DFT results

compound & space group & functional & remark & ΔE_mix vs. P2 In₃Ga₃P₂As₄ and P2 In₃Al₃P₂As₄ [meV atom⁻¹] \\
\hline
AlAs₄Ga₂In₃P₂ & C222 & HSEsol & doubtful: it includes the strain energy of another functional's geometry & 2.615 \\